First-principles data

## Mg4SeO3 in Pm-3m
DFT (LDA) results
remark: doubtful: the cell and its end members may not have kept one structure
MgO–MgSe mixing energy (Fm-3m endmembers as reference): 536.7 meV/atom